Formula  Symmetry  System  Method  Result
orthorhombic Zr3HfN4  Pmmm, orthorhombic  -  LDA (VWN)  average DOS within approximately ±0.2 eV of the Fermi level 0.308 states/eV per atom
orthorhombic NbTaLi2O6  Amm2, orthorhombic  under biaxial strain of -0.5% in the (001) plane  vdW-DF2  theoretical energy gap 3.0 eV
Cr2AlB  P63/mmc  -1.6% uniaxial strain along [11-20]  optB86b-vdW  theoretical energy gap 0.0 eV
monoclinic Pd2B  C2/m, monoclinic  lattice parameters set to Ni2B values  r2SCAN  average DOS within approximately ±0.2 eV of the Fermi level 0.216 states/eV per atom; orientationally averaged unscreened plasma frequency 6.434 eV; mean ρ_0 × λ over crystal directions 10.09 10⁻¹⁶ Ω m²